Simulation summary

| Formula | Space group | Theory | CBM effective mass [m_e] |
|---|---|---|---|
| Ge2SnSiO8 | P1, #1 | GGA-PBEsol | 0.61 |